DFT-HSE06 gives the v_C–As_Si center in 4H-carborundum (P6₃mc) (4H polytype, charge +2, spin 1/2, on the hexagonal site of C and the hexagonal site of Si, about C3v symmetry, nucleus: C with 4 Si at 1.84 to 1.91 Å, 4.74 Å from the atom with the most spin, mean of 3 alike) an isotropic ¹³C hyperfine coupling a of 9.87 MHz, an axial ¹³C hyperfine coupling b (A∥ = a + 2b) of 3.27 MHz, a net spin on the atom (in its Voronoi cell) of 0.032 electrons, a net s spin on the atom (in its PAW sphere) of 0.002 electrons and a net p spin on the atom (in its PAW sphere) of 0.015 electrons.